Calculated properties

bare α-Al2O3(0001), Si atom (in C6H16NSi; bonded to 2 H and N, and to O of the surface) of reacted SiH3(NiPr2) (split into C6H16NSi (on Al and O) and H (on Al)), coverage 0.73 per nm²; PBEsol ΔSCF on r²SCAN+rVV10 geometries (remark: not checked against measurements; other products may be lower); Si 2p3/2 core-level shift with respect to gaseous SiH3(NiPr2) (its Si bound to 3 H and N) 0.57 eV
WOF4* dissociation to WF4* + O* at the (110) surface of tungsten; rev-vdW-DF2 (remark: this method missed its lab check); E_TS − E_IS, with the adsorbed reactant as initial state 0.14 eV; energy of the activated complex relative to the reactant in the gas phase -2.73 eV